First-principles data

## ceria (CeO2) in Fm-3m, No. 225, point defect Na_Ce
HSE06 results
distance from the Na atom to its nearest neighbour, O (charge +1): 2.18 Å
displacement of the Na atom from the lattice site (charge +1): 0.56 Å
distance from the Na atom to its nearest neighbour, O (charge 0): 2.26 Å
displacement of the Na atom from the lattice site (charge 0): 0.38 Å
distance from the Na atom to its nearest neighbour, O (charge -3): 2.51 Å
displacement of the Na atom from the lattice site (charge -3): 0.00 Å

## cubic dysprosium oxide, point defect Na_i
r²SCAN results
remark: this charge state isn't settled
distance from the Na atom to its nearest neighbour, O (charge -1): 2.30 Å

## zircon-type ZrSiO4, point defect Na_i
r²SCAN results
distance from the Na atom to its nearest neighbour, O (charge +1): 2.02 Å
distance from the Na atom to its nearest neighbour, O (charge 0): 2.03 Å

## YAG (YAG) in Ia-3d, No. 230, point defect Na_i
DD-RSH-CAM results
remark: this charge state isn't settled
distance from the Na atom to its nearest neighbour, O (charge -1): 2.11 Å

## cubic perovskite strontium titanate, point defect Na_i
DD-RSH-CAM results
distance from the Na atom to its nearest neighbour, O (charge +1): 2.05 Å

## HfZrO4 in P21, Na on Hf's site, an ordered alloy
HSE06 results
remark: this charge state isn't settled
distance from the Na atom to its nearest neighbour, O (charge +2): 2.14 Å
displacement of the Na atom from the lattice site (charge +2): 0.35 Å
distance from the Na atom to its nearest neighbour, O (charge 0): 2.07 Å
displacement of the Na atom from the lattice site (charge 0): 0.31 Å
distance from the Na atom to its nearest neighbour, O (charge -1): 2.07 Å
displacement of the Na atom from the lattice site (charge -1): 0.24 Å

## magnesium aluminate spinel, point defect Na_i
HSE06 results
distance from the Na atom to its nearest neighbour, O (charge +1): 2.00 Å

## ferroelectric LiTaO3 in R3c, Na on Ta's site
HSE06 results
remark: this charge state isn't settled
distance from the Na atom to its nearest neighbour, O (charge +4): 2.16 Å
displacement of the Na atom from the lattice site (charge +4): 0.78 Å
distance from the Na atom to its nearest neighbour, O (charge +3): 2.09 Å
displacement of the Na atom from the lattice site (charge +3): 0.77 Å
distance from the Na atom to its nearest neighbour, O (charge -1): 2.07 Å
displacement of the Na atom from the lattice site (charge -1): 0.42 Å

## antiferroelectric lead zirconate, point defect Na_Zr
r²SCAN results
remark: this charge state isn't settled
distance from the Na atom to its nearest neighbour, O (charge -1): 2.25 Å
displacement of the Na atom from the lattice site (charge -1): 0.16 Å
distance from the Na atom to its nearest neighbour, O (charge -3): 2.21 Å
displacement of the Na atom from the lattice site (charge -3): 0.10 Å

## hexagonal lanthanum oxide, point defect Na_La
r²SCAN results
distance from the Na atom to its nearest neighbour, O (charge 0): 2.24 Å
displacement of the Na atom from the lattice site (charge 0): 0.37 Å
distance from the Na atom to its nearest neighbour, O (charge -2): 2.32 Å
displacement of the Na atom from the lattice site (charge -2): 0.15 Å

## cubic scandium oxide in Ia-3, No. 206, point defect Na_i
r²SCAN results
distance from the Na atom to its nearest neighbour, O (charge 0): 2.18 Å

## ferroelectric orthorhombic hafnium oxide, point defect Na_i
DD-RSH-CAM results
remark: this charge state isn't settled
distance from the Na atom to its nearest neighbour, O (charge -1): 1.99 Å

## Pb2ZrTiO6 in R3m, Na on Ti's site
DD-RSH-CAM results
remark: this charge state isn't settled
distance from the Na atom to its nearest neighbour, O (charge +2): 2.14 Å
displacement of the Na atom from the lattice site (charge +2): 0.18 Å
distance from the Na atom to its nearest neighbour, O (charge -3): 2.15 Å
displacement of the Na atom from the lattice site (charge -3): 0.08 Å

## tetragonal PbTiO3 in P4mm, Na on Ti's site
DD-RSH-CAM results
remark: this charge state isn't settled
distance from the Na atom to its nearest neighbour, O (charge -1): 2.21 Å
displacement of the Na atom from the lattice site (charge -1): 0.11 Å
distance from the Na atom to its nearest neighbour, O (charge -2): 2.20 Å
displacement of the Na atom from the lattice site (charge -2): 0.07 Å
distance from the Na atom to its nearest neighbour, O (charge -3): 2.19 Å
displacement of the Na atom from the lattice site (charge -3): 0.15 Å

## quartz (silica) in P3221, No. 154, point defect Na_Si
r²SCAN results
distance from the Na atom to its nearest neighbour, O (charge +3): 2.20 Å
displacement of the Na atom from the lattice site (charge +3): 2.35 Å
distance from the Na atom to its nearest neighbour, O (charge +1): 2.35 Å
displacement of the Na atom from the lattice site (charge +1): 1.99 Å
distance from the Na atom to its nearest neighbour, O (charge 0): 2.23 Å
displacement of the Na atom from the lattice site (charge 0): 1.73 Å

## ferroelectric orthorhombic zirconia, point defect Na_Zr
DD-RSH-CAM results
remark: this charge state isn't settled
distance from the Na atom to its nearest neighbour, O (charge -3): 2.21 Å
displacement of the Na atom from the lattice site (charge -3): 0.06 Å